First-principles data

Compound	Symmetry	Theory	Static dielectric constant
NaZn2HP2O8	P-1	r2SCAN meta-GGA	6
TiCoSr2O6	Fm-3m	r2SCAN+U and HSE06	58
Na2Se2O7	P-1	r2SCAN meta-GGA	6
BiInSe3	R3m	r2SCAN and r2SCAN+rVV10	39
KTeF5	Pbcm	r2SCAN meta-GGA	4
ZnCdGe2As4	I-4	r2SCAN meta-GGA	17
olivine-type YNaGeO4	-	r2SCAN meta-GGA	8
Mg6Sn2Si	Immm	r2SCAN meta-GGA	22